Simulation summary

## otherwise clean Ge(001)-2×1, reaction SiCl3* → SiCl2* + Cl* (decomposition of an adsorbed fragment; the group's Cl moves to a surface Ge atom that is bonded to its site, and its Si atom bonds to a surface Ge atom that is bonded to its site) at neighbouring atoms of two dimers in one row (Ge-SiCl3 and Ge-Cl), 2.56 nm² cell
HSE06-D3(BJ)//r2SCAN+rVV10 results
remark: not checked against measurements
reaction energy to the product, at the best site found: -0.02 eV

## reaction Al(CH3CH(CH2)CH3)(EtCp)* → Al(EtCp)* + CH3CH(CH2)CH3* on Al-terminated RuAl(100)
rev-vdW-DF2 results
remark: this method puts whole depositions too far uphill
ΔE_rxn (species adsorbed separately): 0.47 eV